{"compound": "Ir₆MnTi₅", "space_group": "Immm", "method": "vdW-DF-cx", "D(E) averaged from about 0.4 eV below to about 0.4 eV above EF [states/eV per atom]": 0.696, "spin polarization near the Fermi level [%]": -13.53, "maximum site-projected spin moment [μB]": 2.894}
{"compound": "BiInPt₅", "space_group": "P4/mmm", "system": "neutral vacant Pt site (10-fold site), cell size N_atoms = 28", "method": "r2SCAN+SOC", "D(E) averaged from about 0.4 eV below to about 0.4 eV above EF [states/eV per atom]": 0.390}
{"compound": "Ge₂Si₃C₃", "space_group": "Amm2", "system": "neutral vacant Si site (3-fold site), cell size N_atoms = 32", "method": "r2SCAN meta-GGA", "D(E) averaged from about 0.4 eV below to about 0.4 eV above EF [states/eV per atom]": 0.101}
{"compound": "TiTaMo2Co12", "space_group": "P-6m2", "system": "neutral Ta-on-Mo antisite, 48-atom cell", "method": "DFT (PBEsol)", "D(E) averaged from about 0.4 eV below to about 0.4 eV above EF [states/eV per atom]": 1.025}
{"compound": "rock-salt gallium telluride", "system": "I substituting for Te, sublattice concentration 1/16", "method": "rMS-RPBEl", "D(E) averaged from about 0.4 eV below to about 0.4 eV above EF [states/eV per atom]": 0.383}
{"compound": "VPd5As", "space_group": "P4/mmm", "system": "Ag substituting for Pd (11-fold site), 1 in 20", "method": "r2SCAN meta-GGA", "D(E) averaged from about 0.4 eV below to about 0.4 eV above EF [states/eV per atom]": 0.524, "spin polarization near the Fermi level [%]": 53.58, "total spin moment ms of the cell [μB]": 8.925, "maximum site-projected spin moment [μB]": 2.173}
{"compound": "Hf3Co8Cu", "space_group": "R3m", "system": "neutral Co-on-Hf antisite (next to 12 Co, 3 Cu and 1 Hf), 36-atom cell", "method": "DFT (PBEsol)", "D(E) averaged from about 0.4 eV below to about 0.4 eV above EF [states/eV per atom]": 1.293, "spin polarization near the Fermi level [%]": -38.84, "total spin moment ms of the cell [μB]": 22.13, "maximum site-projected spin moment [μB]": 1.811}
{"compound": "Pt₂YSrP₂", "space_group": "P3̄m1", "system": "neutral antisite Pt on the Y sublattice, cell size N_atoms = 24", "method": "HISS", "D(E) averaged from about 0.4 eV below to about 0.4 eV above EF [states/eV per atom]": 0.229}
{"compound": "D0c AlPt₃", "method": "r2SCAN+SOC", "D(E) averaged from about 0.4 eV below to about 0.4 eV above EF [states/eV per atom]": 0.498}
{"compound": "GaNb₄C₂P", "space_group": "P6̄m2", "system": "neutral vacant P site, cell size N_atoms = 32", "method": "r2SCAN+rVV10+SOC", "D(E) averaged from about 0.4 eV below to about 0.4 eV above EF [states/eV per atom]": 0.407}
{"compound": "AgPd₂Sc₃", "space_group": "P4/mmm", "method": "TM", "D(E) averaged from about 0.4 eV below to about 0.4 eV above EF [states/eV per atom]": 0.774}
{"compound": "SnIr₂Sc₃", "space_group": "P4/mmm", "system": "neutral antisite Sn on the Ir sublattice, cell size N_atoms = 24", "method": "optPBE-vdW", "D(E) averaged from about 0.4 eV below to about 0.4 eV above EF [states/eV per atom]": 0.508}
{"compound": "La4GeAs2", "space_group": "I-42d", "system": "In substituting for Ge, 1 in 4", "method": "HSE06 hybrid DFT", "D(E) averaged from about 0.4 eV below to about 0.4 eV above EF [states/eV per atom]": 0.668}
{"compound": "RhSc₆Te₂", "space_group": "P31m", "method": "r2SCAN meta-GGA", "D(E) averaged from about 0.4 eV below to about 0.4 eV above EF [states/eV per atom]": 0.967}
{"compound": "Ga₂CoHf₆", "space_group": "P6̄2m", "method": "optPBE-vdW", "D(E) averaged from about 0.4 eV below to about 0.4 eV above EF [states/eV per atom]": 1.017}
{"compound": "AlCuTi₄", "space_group": "P4/mmm", "system": "neutral antisite Ti on the Cu sublattice, cell size N_atoms = 24", "method": "MS0", "D(E) averaged from about 0.4 eV below to about 0.4 eV above EF [states/eV per atom]": 0.942}